Calculated properties

[HSE06 with spin–orbit coupling] Ca2Ga2SiO6(OH)2 (space group #121), p-type carriers (remark: The holes are so heavy that they may hop rather than move in bands, which the calculation assumes): highest power factor over relaxation time (300 K) = 7.5 ×10¹⁰ W/(m K² s), highest power factor over relaxation time (600 K) = 5.9 ×10¹⁰ W/(m K² s), highest power factor over relaxation time (900 K) = 5.1 ×10¹⁰ W/(m K² s)
[r2SCAN meta-GGA] Rb2LiPO4 (space group #36): elastic constant (C11) = 99.9 GPa, elastic constant (C12) = 22.1 GPa, elastic constant (C13) = 14.2 GPa, elastic constant (C22) = 59.1 GPa, elastic constant (C23) = 27.0 GPa, elastic constant (C33) = 73.9 GPa
[r2SCAN meta-GGA] orthorhombic MgSnN2: energy of formation = -0.50 eV/atom
[r2SCAN+rVV10] CdAs2 (space group #98): highest phonon frequency = 263 cm-1, mean phonon frequency = 144 cm-1, Debye temperature of the mean phonon frequency = 276 K, widest phonon gap = 9 cm-1, zero point energy = 26.7 meV/atom, isochoric specific heat at 298 K = 0.272 J/(g K)
[r2SCAN+rVV10] α-ZnCl2, absolute temperature 300 K: lattice thermal conductivity within one 100 nm grain (a) = 0.80 W/(m K), lattice thermal conductivity within one 100 nm grain (b) = 0.80 W/(m K), lattice thermal conductivity within one 100 nm grain (c) = 1.4 W/(m K)
[r2SCAN+rVV10 and PBEsol+U] Cs2Pt3USe6 (space group Fmmm): static permittivity = 13.1
[r2SCAN+U] MgFeF4 (space group #65), absolute temperature 300 K: lattice thermal conductivity = 9.2 W/(m K), isotopically pure lattice thermal conductivity = 9.2 W/(m K), lattice thermal conductivity in 100 nm grains = 7.5 W/(m K), lattice thermal diffusivity = 3.0 mm²/s, isochoric heat capacity = 3.01 MJ/(m³ K), heat capacity weighted anharmonic linewidth percent of frequency = 2.4
[r2SCAN+rVV10] BaCaAg2As2 (space group #164), absolute temperature 300 K: lattice thermal conductivity = 2.0 W/(m K), isotopically pure lattice thermal conductivity = 2.0 W/(m K), lattice thermal conductivity in 100 nm grains = 1.5 W/(m K), lattice thermal diffusivity = 1.2 mm²/s, isochoric heat capacity = 1.65 MJ/(m³ K), heat capacity weighted anharmonic linewidth percent of frequency = 2.8